Crystal; Space group; System; Theory; Volume per atom [Å³ per atom]
rhombohedral LaAgZn2; No. 160; -; vdW-DF-C09; 20.8
rhombohedral MgCd3Ge8; No. 166; -; DFT-HSE06; 22.3
hexagonal Y3CuSnS7; No. 173; +3% equibiaxial strain in (0001); DFT-PBEsol; 20.6
rhombohedral HgZn3S3Te; No. 160; uniaxially strained by -1.6% along [1-100]; PET-MAD-S 1.6+D3(BJ) (machine-learned potential); 22.4